First-principles data

r2SCAN predicts that the (100) surface of ordered Hf$_{0.5}$Ti$_{0.5}$O$_2$ (space group No. 119) (outermost layer HfTiO$_4$, subsurface HfTiO$_4$, from the bulk band edges) has an ionisation energy of 6.88 eV.

r2SCAN gives the (10-11) surface of D019 WIr$_3$ (space group No. 194) (outermost layer WIr, subsurface 2 Ir) a vacuum work function of 4.72 eV.

r2SCAN predicts that the (001) surface of Zr$_2$TiZn$_3$ (space group No. 123) (outermost layer Zn, subsurface Ti) has a vacuum work function of 4.49 eV.

r2SCAN predicts that a random alloy of Gd2TiSnO7 (space group Fd-3m) has a mixing energy of 5.4 meV per atom, an alloy interaction parameter of 0.119 eV per shared site, a total spin moment per atom of 0.00 μ_B/atom, a ρ$_{calc}$ of 7.14 g cm⁻³ and a relative volume of mixing ΔV$_{mix}$/V$_{Vegard}$ of 0.2 %.

r2SCAN predicts that the (10-10) surface of SrIn$_3$ (space group No. 194) (outermost layer Sr, subsurface In) has a directionally averaged tensile surface stress of -0.1 N/m.

r2SCAN predicts that the Sn$_{\mathrm{Hf}}$-N$_{\mathrm{i}}$ complex in monoclinic hafnium(IV) oxide (space group No. 14) has a metastable transition level (+4/+3) above E$_v$ of -0.62 eV, a metastable double acceptor level (-1/-2) above E$_v$ of 3.59 eV and a metastable triple acceptor level (-2/-3) above E$_v$ of 2.39 eV.

HSE06 gives B on N's site in h-BN (space group P63/mmc) an acceptor level (0/-1) above E$_v$ of 3.37 eV, an acceptor level (0/-1) below E$_c$ of 2.18 eV, a double acceptor level (-1/-2) above E$_v$ of 4.65 eV and a double acceptor level (-1/-2) below E$_c$ of 0.90 eV.

r2SCAN predicts that the (100) surface of L21 Ru$_2$CrSn (outermost layer a half-occupied layer of Ru, subsurface CrSn) has an E$_{surf}$ of 2.75 J m⁻².

r2SCAN predicts that the (0001) surface of TlScMo$_2$O$_8$ (space group No. 164) (outermost layer a half-occupied layer of Tl, subsurface O, from the bulk band edges) has an electron affinity χ of 3.55 eV.

r2SCAN predicts that the (10-17) surface of ecandrewsite (zinc metatitanate) (outermost layer O, subsurface Zn, O and Ti$_2$O$_2$) has a directionally averaged tensile surface stress of 0.9 N/m.

r2SCAN with HSE06 band edges predicts that Li on Te's site in LiVO2(TeO3) (space group P212121) (in the growth that favours it most) has a formation energy at the VBM for charge state +1 of 2.22 eV, a formation energy at the VBM for charge state 0 of 4.29 eV, a formation energy at the VBM for charge state -1 of 5.55 eV and a formation energy at the VBM for charge state -3 of 9.30 eV.

r2SCAN+rVV10 with HSE06 band edges predicts that V$_{\mathrm{Br}}$ in zinc(II) bromide (ZnBr$_2$) (space group No. 142) (32g (0.01, -0.0, 0.88), in the defect's most favourable growth limit) has a defect formation energy with E$_F$ halfway between the VBM and CBM of 1.07 eV.